Computed values

We ran HSE06 on r²SCAN geometries on an In atom (neighbours O at 2.08, 2.15, 2.17, 2.19, 2.21 and 2.28 Å; nearest metal Ga at 3.00 Å; 4.9 Å from the defect) at an O vacancy (charge +1; the missing O was bonded to 1 In, 1 Ga and 1 Zn; nearest metals Ga at 1.9 Å, In at 2.1 Å, Zn at 2.1 Å, Zn at 3.4 Å and Ga at 3.5 Å) in amorphous mixed oxide of indium, gallium and zinc in the atomic proportions 1:2:1 (remark: not checked against measurements; a learned potential made the glass; this method's Ga and In couplings were 30 to 70% too small in two measured radicals; the isotropic part lacks core polarization; this form is never the stable one in HSE06) and found that its isotropic hyperfine constant A_iso of ¹¹⁵In is 102 MHz, its ¹¹⁵In A-tensor principal value (smallest by absolute value) is 96.0 MHz, its principal ¹¹⁵In hyperfine coupling constant of intermediate magnitude is 97.0 MHz and its principal value of A(¹¹⁵In) with the largest magnitude is 112 MHz. We ran PBEsol on rescaled r²SCAN geometries on a free-standing 1.17 nm thick (10-10) film of Ru (P63/mmc) (10 atomic layers, both faces Ru-terminated and cut 0.78 Å above the next layer, with 8.7 N atoms/nm² adsorbed in an ordered layer on the top face, 300 K, current along [1-210]) (remark: not checked against measurements; functionals differ widely on its moments) and found that its ballistic conductance divided by width (G_b/W) is 18.2 G₀/nm, its area-normalized ballistic conductance is 1.21 ×10¹⁵ S/m², its per-area ballistic conductance ratio (G/A)/(G/A)_bulk is 0.823, its σ/σ_bulk (same constant τ) is 0.566, its majority-spin fraction of the ballistic conductance is 50 % and its ballistic conductance normalized to the clean-film value in the same crystallographic direction is 0.864. We ran DLPNO-CCSD(T)/CBS//B3LYP-D4 plus ωB97M-V/SMD solvation on the conversion of H3PO4 and Si2H6 to P(O)(OH)2(OSiH3) and SiH4 in an aqueous medium (undissociated molecules at 1 mol/L in pure water, no explicit solvent) (remark: checked against only a few measurements) and found that its free energy of reaction ΔG_r (T = 25 °C) is -78.6 kJ mol⁻¹. We ran harmonic transition-state theory on r²SCAN+rVV10//rev-vdW-DF2 on CHNH(a) → CNH(a) + H(a) on HfN(100)-Hf/N (remark: the same calculation in rev-vdW-DF2 missed its lab check on barriers; the program warned about an electronic state) and found that its log10(k_1/s⁻¹), forward step, T = 200 °C is 3.4, its log10(k_1/s⁻¹), forward step, T = 300 °C is 5.1, its log10(k_1/s⁻¹), forward step, T = 400 °C is 6.3 and its log10(k_rev/s⁻¹) at 300 °C, per site at unit coverages is 6.5. We ran r²SCAN+rVV10 in VASP on atomic O adsorbed on bare anatase TiO2(001) (coverage 0.78 per nm²) (remark: not checked against measurements; the real surface's reconstruction is left out; a bond of the surface opens) and found that its electronic adsorption energy ΔE_ads, exothermic negative is -2.95 eV and its adsorption energy relative to ½ O2 is -0.14 eV. We ran ωB97M(2)//PBE0-D3(BJ) on the gas-phase reaction W(OiPr)6 → WH(OiPr)5 + Me2CO (remark: not checked against measurements) and found that its reaction enthalpy change, ΔH_rxn (298 K) is 162.7 kJ mol⁻¹. We ran harmonic transition-state theory on optB88-vdW//rev-vdW-DF2 on the reaction Ru(dmbd)(CO)2* → Ru(dmbd)(CO)* + CO* on Al-terminated RuAl(100) (dmbd: 2,3-dimethylbutadiene) (remark: the same calculation in rev-vdW-DF2 missed its lab check on barriers) and found that its log10(k_1/s⁻¹), forward step, T = 200 °C is 5.0, its log10(k_1/s⁻¹), forward step, T = 300 °C is 6.1, its log10(k_1/s⁻¹), forward step, T = 400 °C is 6.9 and its log10(k_rev/s⁻¹) at 300 °C, per site at unit coverages is 4.8. We ran ωB97M-V//ωB97X-D3(BJ) on the gas-phase dissociative ionization e⁻ + Hf(NMe2)(OH)3 → Hf(OH)3 + NMe2⁺ + 2 e⁻ (remark: not checked against measurements; a ground state's spin is unsure; the ion is taken intact, though it has a lower isomer) and found that its thermochemical threshold at 0 K is 12.79 eV. When ordinary Al–O bond in the vicinity of the interface of amorphous Al2O3 on amorphous InGaZnO4 (0.8 Å into the amorphous Al2O3 from interface 2, total charge 0, reaction: Al-O + H2 → Al-H + H-O) is calculated with RPBE (remark: one path at one site in one model; not checked against measurements), the initial-state energy on the reaction path, measured from the bare neutral site and isolated H2 is 1.21 eV and the energy of the reaction-path end point relative to the neutral site and H2 at infinite separation is 1.69 eV. We ran ωB97X-D3(BJ) on the product complex of the gas-phase protolysis IrCp(CO)2 + CH3OH → Ir(CH3O)(CO)2 + CpH (singlet) and found that its scissile Ir–C bond distance is 2.29 Å, its Ir-C Mayer bond order (bond broken by the reaction) is 0.83, its scissile H–O bond distance is 4.58 Å, its H-O Mayer bond order (bond broken by the reaction) is 0.00, its d(Ir–O) for the bond formed by the reaction is 1.98 Å and its MBO(Ir–O) for the bond formed during the reaction is 0.66. When an O2 molecule at an interstitial site in amorphous InGaZnO with an In:Ga:Zn ratio of 2:1:1 (charge 0, as a triplet O2 molecule, with O bonded to no metal, and O bonded to Zn at 2.38 Å, In at 2.63 Å) is calculated with r2SCAN meta-GGA (remark: a learned potential made the glass), the bond length d(O-O) is 1.214 Å, the wavenumber of the highest harmonic normal mode of the defect in a frozen host is 1495 cm^-1 and the mean atoms-in-molecules (AIM) charge of that oxygen is -0.08 e. We ran LDA on r²SCAN+rVV10 geometries on La in place of Hf paired with a vacancy of O at the 180° domain wall on (010) in polar orthorhombic (Pca21) HfO2 (with the tetragonal pattern reversed and the polar layers in register, which is locally Pbca, charge +1, defect at (0, 0, 0) and (-0.25, -0.25, -0.25) of the non-polar parent's cell, 3-fold O site, one defect per 53 Å² of wall, wall moving with oxygen crossing the cation plane) (remark: not checked against measurements) and found that its domain-wall propagation barrier in the absence of the defect, at equal wall area is 0.840 eV. When a Si dangling bond (backed by two Ge and one O) near the interface of HfO2/SiO2 on Si0.75Ge0.25(001) strained to Si (0.4 Å into the Si0.75Ge0.25 from interface 4, the lower (001) face of Si0.75Ge0.25 against SiO2, total charge 0, reaction: Si• + HCl → Si-Cl + H) is calculated with r2SCAN meta-GGA (remark: one path at one site in one model; the released atom ends up bonded, not free; not checked against measurements), the formation energy of the initial state from the neutral dangling bond and gas-phase HCl is -0.52 eV, the E_TS − E(DB⁰) − E(HCl, gas) is 0.30 eV and the ΔE(∞), reactants and products each at infinite separation is 0.11 eV. When the gas-phase dissociative ionization e⁻ + AlH3(NHMe2) → AlH3⁺ + HNMe2 + 2 e⁻ is calculated with B2GP-PLYP-D3(BJ)//ωB97X-D3(BJ) (remark: not checked against measurements), the thermochemical threshold at 0 K is 11.67 eV. We ran HSE06 ΔSCF on r²SCAN+rVV10 geometries on an O atom (in ClMoO2; bonded to Mo) of the adsorbed product of the step MoO2Cl2 → MoO2Cl* + Cl* on pristine AlN (10-10) facet (coverage 1.08 per nm²) (remark: not checked against measurements; the product may have lower forms) and found that its ΔE_B(O 1s) relative to Mo-bonded O in MoO2Cl2 gas is -2.79 eV. We ran r²SCAN+rVV10 on Mo(CO)6 adsorbed on a full inhibitor layer of 1,2,4-triazole (bound by triazole → C2H3N3*; 2.7 per nm²), less one molecule per cell, on clean W(110) (1.48 nm² cell) (remark: not checked against measurements) and found that its molecular adsorption energy, E(surface + molecule) − E(surface) − E(molecule) is -5.17 eV. When an O atom (bonded to 3 In and 1 Ga; 2.88 Å from the defect) at interstitial H (charge -1; as H on metal; nearest metals In at 1.8 Å, Ga at 1.8 Å, In at 3.1 Å, Ga at 3.1 Å and In at 3.4 Å) in amorphous In-Ga-Zn oxide (In:Ga:Zn = 3:1:1) is calculated with r2SCAN meta-GGA (remark: not checked against measurements; a learned potential made the glass; usually not the lowest form at this charge; without the cell's charged background, about 0.2 eV higher per unit of positive charge; with the core hole its sign may differ), the initial-state O 1s core-level binding energy shift relative to the O average in the defect-free film is 0.30 eV and the O 1s binding energy shift in the initial-state approximation, relative to the same atom without the defect is -0.04 eV. When a surface Ir atom (bonded to 9 Ir, and to B of the adsorbate; 0.1 Å above the adsorbate-free surface's top heavy atom) beside reacted BH3 (split into BH (on Ir) and 2 × H (on Ir)) on clean Ir(111) (coverage 0.98 per nm²) is calculated with r²SCAN ΔSCF on r²SCAN+rVV10 geometries (remark: its lab check passed, but had no case like this; other products may be lower), the binding energy E_b of the iridium 4f7/2 level with respect to the Fermi energy after calibration to one experimental line is 60.40 eV, the Ir 4f7/2 core-level shift with respect to the substrate line is -0.41 eV, the Ir 4f7/2 core-level shift excluding final-state screening, relative to the same line of the substrate is -0.49 eV and the final-state contribution to the Ir 4f7/2 core-level shift relative to the substrate peak is 0.08 eV. When shear displacement by [0001] across the (11-20) plane in hafnium diboride (P6/mmm, #191) (between atomic planes 1.57 Å apart) is calculated with RPBE on r²SCAN geometries (remark: not checked against measurements), the unstable stacking energy, atoms relaxed only perpendicular to the fault plane is 3275 mJ/m². We ran r²SCAN with a full core hole on an O atom (neighbours Ga at 1.83 Å (which has 4 O), In at 2.10 Å (5 O), In at 2.30 Å (5 O)) in a-InGaZnO4 (cooling rate 270 K/ps) (defect-free, quenched sample 3, 1 eV broadening, energy scale calibrated to ZnO's measured peak) (remark: such values missed their lab check; a learned potential made the glass) and found that its photon energy at which the O K-edge absorption cross section first reaches 0.25 Mb is 531.44 eV, its center of mass of the O K-edge XAS spectrum between 528 and 548 eV is 538.25 eV, its photon energy of the 1st of 3 absorption maxima at the oxygen K edge is 533.1 eV, its E_peak (O K-edge XAS, 2nd of 3 peaks) is 535.8 eV and its position of the 3rd of 3 oxygen K-edge X-ray absorption peaks is 539.0 eV. When Lu substituting for Al at the 180° domain wall on (21-30) in wurtzite AlN (an IDB* with a kink every 2½ cells, whose step moves those kinks, charge 0, one defect per 82 Å² of wall) is calculated with HSE06 on r²SCAN+rVV10 geometries (remark: not checked against measurements), the energy barrier for the DW to step through the point defect, easy direction of motion is 0.813 eV, the activation energy of the single wall step that crosses the defect, taken in the harder direction is 0.838 eV, the E_a for domain-wall motion past the defect (overall, easy direction) is 1.130 eV, the overall migration barrier of the domain wall past the defect in the harder direction is 1.149 eV and the domain-wall propagation barrier in the absence of the defect, at equal wall area is 1.011 eV. We ran transition-state theory on ωB97M(2)//PBE0-D3(BJ) on the gas-phase reaction Rh(dmap)3 + NH3 → Rh(NH2)(dmap)2 + Hdmap (dmap: 1-dimethylamino-2-propoxo) (remark: not checked against measurements; the saddle lies below the separated products; the reactants first form a complex; the barrier from the reactants' complex may be much higher) and found that its log10 of the pseudo-first-order rate coefficient (s⁻¹) at 200 °C under 100 Pa of the co-reactant is 2.6, its log10 of the pseudo-first-order rate coefficient (s⁻¹) at 300 °C under 100 Pa of the co-reactant is 2.6 and its log10 of the pseudo-first-order rate coefficient (s⁻¹) at 400 °C under 100 Pa of the co-reactant is 2.6. When an O atom (bonded to 3 In; 1.76 Å from the defect) at an O vacancy (charge +2; the missing O was bonded to 4 In; nearest metals In at 2.3 Å, In at 2.5 Å, In at 2.6 Å, In at 2.7 Å and Zn at 3.2 Å) in a-In-Zn-O (cation ratio In:Zn = 5:1) is calculated with HSE06 on r²SCAN geometries (remark: such values missed their lab check; a learned potential made the glass), the nuclear quadrupole coupling constant C_Q of ¹⁷O is 6.11 MHz. When the aqueous Si-Si cleavage reaction between NH3 and the Si(OH)3-SiH3 cluster model of silicon (3 further explicit waters, etchant at 1 mol/L, an alternative to the lowest path found, associative path) is calculated with ωB97M-V/SMD//B3LYP-D4 (remark: this method missed its lab check), the Gibbs free energy of activation ΔG‡ at 25 °C for the greatest climb from the reactants or any previously reached minimum is 95.4 kJ mol⁻¹.